Within r²SCAN, InAl4As2Sb3 (Cm) is found to have a volume per atom of 28 Å³ per atom.
AgCu<sub>2</sub>Sn<sub>4</sub> (R-3m, #166) was studied in r²SCAN, where its volume per atom equals 21 Å³ per atom.
Ag<sub>2</sub>Cr<sub>2</sub>SnS<sub>6</sub> (C2/m, #12) was studied in r²SCAN, where its volume per atom equals 22 Å³ per atom.
Mg<sub>3</sub>Zn<sub>3</sub>SeO<sub>5</sub> (R32, #155) was studied in MACE-MPA-0+D3(BJ) (machine-learned potential), where its volume per atom equals 13 Å³ per atom.
Within r²SCAN, Ti<sub>6</sub>CoCu<sub>5</sub> (Cmm2, #35) is found to have a volume per atom of 14 Å³ per atom.
W<sub>6</sub>Mo (I4/mmm, #139) was studied in EAM (force field), where its volume per atom equals 16 Å³ per atom.
Nb<sub>2</sub>V<sub>2</sub>CN<sub>3</sub> (P3m1, #156) was studied in GGA-PBEsol, where its volume per atom equals 10 Å³ per atom.
Within r²SCAN, Ag<sub>6</sub>Cu (R-3m, #166) is found to have a volume per atom of 17 Å³ per atom.
Within GGA-PBEsol, RhAg<sub>5</sub>Au<sub>3</sub> (Imm2, #44) is found to have a volume per atom of 16 Å³ per atom.
Within GGA-PBEsol, SrRuAgP (P4/nmm, #129) is found to have a volume per atom of 21 Å³ per atom.
Within GGA-PBEsol, Cs3Ag2Cl3Br2 (I4/mmm) is found to have a volume per atom of 35 Å³ per atom.
Y<sub>3</sub>BiO<sub>4</sub>Se<sub>2</sub> (Amm2, #38) was studied in HSE03+SOC, where its volume per atom equals 18 Å³ per atom.
Within GGA-PBEsol, Sc<sub>5</sub>PdNi<sub>4</sub> (P4/mmm, #123) is found to have a volume per atom of 16 Å³ per atom.
Within N12, Sr<sub>2</sub>AlGeBi (P2<sub>1</sub>/m, #11) is found to have a volume per atom of 31 Å³ per atom.
Ta<sub>2</sub>CrS<sub>6</sub> (C2/m, #12) was studied in r²SCAN+D3(BJ), where its volume per atom equals 20 Å³ per atom.
CuAg<sub>3</sub>In<sub>4</sub>Te<sub>8</sub> (Cm, #8) was studied in SevenNet-0 (machine-learned potential), where its volume per atom equals 34 Å³ per atom.